DFT results

Task: estimate the SevenNet-l3i5 (machine-learned potential) result for monoclinic Sb2AsPO10 (C2).
Answer: arithmetic mean of the Voigt and Reuss shear moduli 42.38 GPa, Hill Young's modulus EH 108.1 GPa, highest Γ-point phonon frequency of the simulation cell 973.6 cm^-1, excess enthalpy over a mechanical mixture of C2/c SbPO5 and C2/c SbAsO5 7.784 meV atom⁻¹, polycrystalline Poisson's ratio ν (Hill average) 0.276 and vL (polycrystal) 5.521 km s⁻¹